compound	space group	method	mean nearest-neighbour (NN) distance of yttrium for a coordination number of 11 [Å]
Mg3LaY2Ag3	Amm2	r²SCAN	3.295